Computed values

When face-centered cubic Ag(100) deposited on hexagonal CdS(10-10) is calculated with r2SCAN+rVV10 with HSE06 band edges (remark: this method failed a lab check: a barrier's change between two metals on one substrate), the electron barrier is 0.481 eV and the hole barrier is 1.71 eV. In experiments on Ag on CdS, the Schottky barrier for electrons is 0.56 eV (300 K, n-type). We ran HSE06 + spin-orbit coupling on the junction between SiGe (25% Ge) and SiSn (12.5% Sn), (001) orientation, at the in-plane lattice constant of Si0.59375Ge0.40625 and found that its electron barrier from the first layer into the second is 0.0247 eV, its hole barrier from the first layer into the second is -0.153 eV, its calculated first layer's gap is 0.927 eV and its calculated second layer's gap is 0.799 eV. When Mo0.75W0.25Se2 on HfSSe is calculated with r2SCAN+rVV10 with HSE06 band edges (remark: this method failed a lab check: barrier for holes), the hole barrier from the lower sheet into the upper is -0.637 eV. We ran r2SCAN meta-GGA on tetragonal zirconium telluride Zr3Te (I-4) (species: Al, start: crystal) and found that its energy given off on taking up solid Al is 1.14 eV per Al atom and its mass that the first step takes up as Al is 9.2 %. We ran r2SCAN meta-GGA on Cd2Sn2As3N (C2) and found that its volume is 24.5 Å³/atom. We ran r2SCAN+rVV10 with HSE06 band edges on fcc Au(111) deposited on trigonal GaAsO4(0001), lattice match 3 (remark: this method failed a lab check: a barrier's change between two metals on one substrate) and found that its electron barrier is 1.55 eV and its hole barrier is 3.76 eV. When tetragonal AgYTe2(001) on a trigonal SiO2(10-11) substrate, lattice match 2 is calculated with r2SCAN+rVV10, the shortest distance across is 2.05 Å. When Ru(0001) bonded to Hf-terminated SrHfO3(010) is calculated with r2SCAN+rVV10, the spacing is 2.09 Å. When I41/amd Sn(100) on Cmcm HfGe2(021) is calculated with r2SCAN+rVV10, the work of separation is 1.00 J/m², the shortest distance across is 2.76 Å and the contact potential is -0.637 eV. We ran r2SCAN+rVV10 with HSE06 band edges on columbite MgNb2O6(010) with a cubic HfO2(110) overlayer and found that its valence offset (film less substrate) is 0.972 eV and its conduction offset (film less substrate) is 1.22 eV. When P-3m1 SrMg2Sb2(0001) on Pmc21 InGaN2(100) [wurtzite (11-20)] is calculated with r2SCAN+rVV10, the work of separation is 1.81 J/m², the shortest distance across is 1.97 Å and the interface dipole is -0.863 eV. We ran r2SCAN+rVV10 on tetragonal TiAlN2(001) [rock salt (100)] on a tetragonal TeO2(101) substrate and found that its shortest distance across is 1.86 Å and its interface dipole is -1.98 eV.